Simulation summary

Na4Li2MnCl8 [I4/mmm] / HSE (remark: doubtful: it includes the strain energy of another functional's geometry) / enthalpy of mixing ΔH_mix from the Fm-3m end members Na6MnCl8 and Li6MnCl8: 21.93 meV/atom